monoclinic As2CuMgO7 in P2_1/c, No. 14 by DFT-r2SCAN => average electron effective mass 18.00 m_e
BaAg2SiTe2S2 in C2 by DFT-HSE06 => calculated VBM–CBM gap 1.31 eV
cubic CeH7Ni4Pd in F-43m, No. 216 by DFT-r2SCAN => saturation magnetic polarisation Js 0.10 T, DOS spin polarization at EF 66 %
monoclinic Am2AtO2 in C2/m, No. 12 by DFT-HSE06 => calculated VBM–CBM gap 0.32 eV